Compound	Symmetry	Case	Functional	Remark	Result
adsorbed AlCl₂ on Mo(110)	-	-	r²SCAN+rVV10//rev-vdW-DF2	the same calculation in rev-vdW-DF2 missed its lab check; some starts fell apart, so it may be short-lived	energy of formation from Al(s), HCl(g) and H$_2$(g) -3.98 eV
ε-titanium hydride	I4/mmm, No. 139	-	RPBE + Boltzmann transport with electron-phonon scattering	the same calculation in r2SCAN missed its lab check on Hall coefficients for a constant mean free path	ordinary Hall effect (OHE) coefficient in a weak a-axis magnetic field at 295 K (negative for electrons) -2.61 ×10⁻¹⁰ m³/C; ordinary Hall resistivity per unit field ρ$_H$/B at 295 K for weak B along c (negative for electron-like conduction) -6.23 ×10⁻¹⁰ m³/C; ordinary R$_H$ at 295 K (low-field limit, directional average, negative if electron-like) -3.82 ×10⁻¹⁰ m³/C; 295 K Hall mobility calculated from directional means (phonon scattering only) 9.8 cm²/(V s)
NO on a TiN(111) slab whose next N layer is fully exchanged for O	-	molecularly adsorbed at 1.08 per nm²	vdW-DF2	an idealized termination; a bond of the surface opens	shortest bond length between an N atom of the adsorbate and an Ti atom of the surface 1.90 angstrom
the gas-phase addition MoOF4 + HI → Mo(OH)F4I	-	-	ωB97M-V//ωB97X-D3(BJ)	-	Eckart transmission coefficient for the highest-energy transition state at 100 °C 4.4; Eckart transmission coefficient for the highest-energy transition state at 200 °C 2.4; Eckart transmission coefficient for the highest-energy transition state at 300 °C 1.8; Eckart transmission coefficient for the highest-energy transition state at 400 °C 1.5